Calculated properties

At the DFT-r2SCAN level, Cu3SiSe4 (space group I-42m, tetragonal) shows a shear modulus of 27 GPa and a Young's modulus of 72 GPa.

According to DFT-r2SCAN, Re2Y5O12 (space group C2/m, monoclinic) has a shear modulus of 81 GPa and a Young's modulus of 211 GPa.

According to DFT-r2SCAN, Rh6BaB4 (space group P6/mmm, hexagonal) has a shear modulus of 90 GPa and a Young's modulus of 233 GPa.

According to DFT-r2SCAN, PbCa3N (space group Pm-3m, cubic) has a shear modulus of 40 GPa and a Young's modulus of 96 GPa.

At the DFT-r2SCAN level, Ta2Nb (space group Fmmm) shows a shear modulus of 54 GPa and a Young's modulus of 148 GPa.

According to DFT-r2SCAN, Pd2NiTe2 (space group Ibam, orthorhombic) has a shear modulus of 27 GPa and a Young's modulus of 75 GPa.

According to DFT-r2SCAN, pyrochlore lutetium dititanate (space group Fd-3m, cubic) has a shear modulus of 112 GPa and a Young's modulus of 284 GPa.

At the DFT-r2SCAN level, In3Co2Hf3 (space group Cmcm, orthorhombic) shows a shear modulus of 28 GPa and a Young's modulus of 78 GPa.

According to r²SCAN+rVV10, Tl5Mg7 (space group C2/m, monoclinic) has a shear modulus of 10 GPa and a Young's modulus of 27 GPa.

According to DFT-r2SCAN, GaCu3S4 (space group I-42m, tetragonal) has a shear modulus of 25 GPa and a Young's modulus of 69 GPa.

At the DFT-r2SCAN level, TaVGeC (space group P63mc) shows a shear modulus of 107 GPa and a Young's modulus of 274 GPa.

According to DFT-r2SCAN, Mn3Al9Si (space group P63/mmc) has a shear modulus of 82 GPa and a Young's modulus of 200 GPa.

At the DFT-r2SCAN level, HgTh2 (space group I4/mcm, tetragonal) shows a shear modulus of 27 GPa and a Young's modulus of 72 GPa.

At the DFT-r2SCAN level, Mg3TiO8B2 (space group Pmc21, orthorhombic) shows a shear modulus of 73 GPa and a Young's modulus of 187 GPa.

At the DFT-r2SCAN level, ordered ZnTe0.2Se0.8 (space group I-4, tetragonal) shows a shear modulus of 29 GPa and a Young's modulus of 75 GPa.

At the DFT-r2SCAN level, 6H-barium ruthenium trioxide shows a shear modulus of 62 GPa and a Young's modulus of 163 GPa.